Simulation summary

crystal & symmetry & system & method & remark & result \\
\hline
SeS & P1 & - & r2SCAN+D3(BJ) & doubtful: it relaxed to a cell whose proportions differ from the given one's by over 8%; without LO-TO splitting & highest phonon wavenumber at q = 0 (without LO–TO splitting) 440 cm^-1 \\
SrAg2SnGe & Imm2 & - & DFT (r2SCAN) & - & density 7.052 g/cm3; average nearest-neighbor distance 2.806 Å; unit-cell parameter a 4.264 Å; b-axis lattice constant 4.536 Å; c-axis length 12.05 Å; average nearest-neighbor distance at the 4-coordinate Sn site 2.796 Å \\
MgZn4Te3Se2 & P1 & - & MACE-MPA-0 (machine-learned potential) & - & Voigt–Reuss–Hill shear modulus 20.23 GPa; polycrystalline Young's modulus (Hill) 52.95 GPa; highest Γ-point phonon frequency of the simulation cell 264.6 cm^-1; ΔH_mix relative to MgZn4Se5 (I-4) and MgZn4Te5 (I-4) 20.58 meV atom⁻¹; polycrystalline Poisson's ratio ν (Hill average) 0.309; longitudinal sound velocity vl (polycrystalline) 3.862 km s⁻¹ \\
L10 AuCu & P4/mmm & -0.8% uniaxial strain along [001] & DFT (r2SCAN) & - & N(E) within ~0.2 eV of EF 0.283 states/eV per atom \\
LiAgAl2S4 & I-4 & - & DFT-PBEsol & without LO-TO splitting & highest phonon wavenumber at q = 0 (without LO–TO splitting) 436 cm^-1 \\
Sr2SH2 & I4/mmm & - & LDA (VWN) & - & conduction-band effective mass 0.43 m_0 \\
LiRh2Ge & Fm-3m & - & r2SCAN-L & - & N(E) within ~0.2 eV of EF 0.271 states/eV per atom; average band velocity magnitude at EF 8.035 10⁵ m/s \\
Ca6GeO8 & Fm-3m & - & DFT-PBEsol & - & bulk elastic modulus 113 GPa \\
Rh3Pt & I4/mmm & - & hybrid DFT (HSE06) & - & N(E) within ~0.2 eV of EF 0.984 states/eV per atom; average band velocity magnitude at EF 5.507 10⁵ m/s \\
Cs2KRbAu2P2 & Pm & at 2 GPa & DFT (r2SCAN) & without LO-TO splitting & highest phonon wavenumber at q = 0 (without LO–TO splitting) 322 cm^-1 \\
SrAg5 & P6/mmm & - & DFT (r2SCAN) & - & lowest ω_opt(Γ) (< 0 if imaginary) 48.79 cm^-1 \\
Zn3CdIn2P2N8 & P1 & - & r2SCAN+SOC & - & calculated energy band gap 1.43 eV \\